Computed values

Compound	Space group	System	measured	Method	Remark	Surface energy [J/m2]
CaAgAs	P63/mmc	(11-20) surface, 8.8 Å film	-	PBE+D3(BJ)	doubtful: it includes the strain energy of another functional's geometry	1.2
Ni2Cu3	C2/m	(001) surface, 8.0 Å film	-	PBEsol	doubtful: it includes the strain energy of another functional's geometry	2.6
(0 1 0)-oriented ZrPtSi surface	Pnma	3.9 Å film	-	PBE	-	2.1
(1 1 0)-oriented delta′-Ti₂N surface	I4₁/amd	5.8 Å film	-	PET-OMat-S (machine-learned potential)	-	2.5
(1 0 0)-oriented MnP-type PdSi surface	-	8.3 Å film	-	WC	doubtful: it includes the strain energy of another functional's geometry	1.8
(112̄0)-oriented ordered CdS₀.₅Se₀.₅ surface	P3m1	8.4 Å film	-	PET-MAD-S 1.6 (machine-learned potential)	-	0.3
hcp Ir	P63/mmc	(10-10) surface, 9.5 Å film	-	PET-OMat-S (machine-learned potential)	-	2.2
(0 1 0)-oriented Sn₂Ge₄Se₃Te₃ surface	Cm	6.3 Å film	-	r²SCAN	doubtful: it includes the strain energy of another functional's geometry	0.3
Pb3Sn	P63/mmc	(0001) surface, 8.5 Å film	-	r²SCAN	doubtful: it includes the strain energy of another functional's geometry	0.4
(112̄0)-oriented PtCuAl₄ surface	R3̄m	6.2 Å film	-	PBEsol	-	1.5
(0001)-oriented hcp Ag surface	-	12.1 Å film	Ag (Fm-3m): mean surface energy = 1.14 J/m² (crystal-vapor)	PBE	-	0.8
β-Ga2O3	C2/m	(001) surface, 11.3 Å film	-	r2SCAN+D3(BJ)	doubtful: it includes the strain energy of another functional's geometry	1.5
(1 1 0)-oriented monoclinic Cr₃Te₄ surface	-	3.7 Å film	-	PBEsol	-	0.6
(1 0 0)-oriented SrAuSi₃ surface	I4mm	4.4 Å film	-	LDA	doubtful: it includes the strain energy of another functional's geometry	1.1
(101̄0)-oriented TiNbRu₄Al₂ surface	R3̄m	5.0 Å film	-	PET-MAD-S 1.6 (machine-learned potential)	-	3.1
(1 0 0)-oriented ordered Zr₀.₅Ti₀.₅O₂ surface	Pmma	3.9 Å film	-	SevenNet-0 (machine-learned potential)	-	0.6
(1 1 0)-oriented rock-salt EuO surface	-	8.8 Å film	-	MACE-MPA-0 (machine-learned potential)	-	1.0
(0 1 0)-oriented Al₂GeSiO₇ surface	Cm	7.8 Å film	-	SCAN	doubtful: it includes the strain energy of another functional's geometry	1.9
(1 0 0)-oriented ScGaO₃ surface	C2/m	18.8 Å film	-	MACE-MPA-0+D3(BJ) (machine-learned potential)	-	0.8
(0001)-oriented ordered Hf₀.₂₅Zr₀.₇₅ surface	P6₃/mmc	7.6 Å film	-	PBEsol	-	1.8
HgZnSSe	P3m1	(11-20) surface, 6.0 Å film	-	PET-MAD-S 1.6 (machine-learned potential)	-	0.2
K2PtF6	P-3m1	(10-10) surface, 5.1 Å film	-	r²SCAN	doubtful: it includes the strain energy of another functional's geometry	0.3
(1 1 0)-oriented ordered PbS₀.₅Se₀.₅ surface	P4/mmm	9.0 Å film	-	PET-OMat-S (machine-learned potential)	-	0.2
(0 1 0)-oriented HfW₂TiO₈ surface	Cmmm	3.4 Å film	-	r²SCAN	doubtful: it includes the strain energy of another functional's geometry	1.5
(1 0 0)-oriented ordered MgS₀.₈Te₀.₂ surface	I4̄m2	8.3 Å film	-	PBEsol	-	0.5
(1 0 0)-oriented ordered W₀.₅Mo₀.₅Si₂ surface	C2/m	15.7 Å film	-	PBE	-	2.4
Cu2InAl3	Fmm2	(110) surface, 8.8 Å film	-	PET-OMat-S (machine-learned potential)	-	0.8
SrCaCd4Sb4	C2/m	(010) surface, 4.7 Å film	-	PET-MAD-S 1.6 (machine-learned potential)	-	0.5
(1 0 0)-oriented TiRuO₄ surface	Cmmm	12.9 Å film	-	PET-OMat-S (machine-learned potential)	-	0.9
(0 1 0)-oriented TiPdSi₂ surface	Pmn2₁	17.2 Å film	-	PBEsol	-	1.0
(0 1 0)-oriented beta-WP₂ surface	-	16.8 Å film	-	PBE	-	1.4
(1 0 1)-oriented YB₂C₂ surface	P4/mbm	10.2 Å film	-	r²SCAN	doubtful: it includes the strain energy of another functional's geometry	2.0